Ni2CuAl5 (Imm2, no. 44) by PBEsol => E_f -0.26 eV per atom
Sc4ZnAuAg6 (I4mm, no. 107) by vdW-DF3-opt1 => E_f -0.42 eV per atom
ordered In0.6Al0.4P (R-3m, no. 166) by vdW-DF3-opt1 (remark: doubtful: it includes the strain energy of another functional's geometry) => E_f -0.15 eV per atom
W6Os7 (R-3m, no. 166) by r²SCAN => E_f 0.22 eV per atom
TaW2Ga (Ama2, no. 40) by vdW-DF-cx (remark: doubtful: it includes the strain energy of another functional's geometry) => E_f -0.02 eV per atom
LiSr2AgO4 (P4/mmm, no. 123) by vdW-DF2 => E_f -2.17 eV per atom
YNbIr2Sb2 (Pmn21) by PBEsol => E_f -0.76 eV per atom
RbPbBr3 (R-3c) by PBEsol => E_f -1.37 eV per atom
RuPtCuAl (F-43m) by HSE06 (remark: doubtful) => E_f -0.25 eV per atom
Hf5ZrSe3 (R3, no. 146) by r²SCAN => E_f -0.88 eV per atom
Zr2TiCo2Si3 (Cmc2_1, no. 36) by HSE06 => E_f -0.74 eV per atom
H3Te2 (P1, no. 1) by LDA (remark: doubtful: it includes the strain energy of another functional's geometry) => E_f 0.16 eV per atom
Ba3NbO5 (Immm, no. 71) by vdW-DF-C09 (remark: doubtful: it includes the strain energy of another functional's geometry) => E_f -3.13 eV per atom
TiSi3C4 (Amm2, no. 38) by HSE06 (remark: doubtful: it includes the strain energy of another functional's geometry) => E_f -0.19 eV per atom
Co3Ni2 (P4/mmm, no. 123) by PBEsol => E_f 0.01 eV per atom
MgCo4Ga3 (P4/mmm) by HSE06 => E_f -0.03 eV per atom